Simulation summary

rhombohedral Au10SbAs (R32); LAK (remark: doubtful: it includes the strain energy of another functional's geometry); mixing energy relative to Au5Sb and Au5As in the R32 structure: -0.088 meV/atom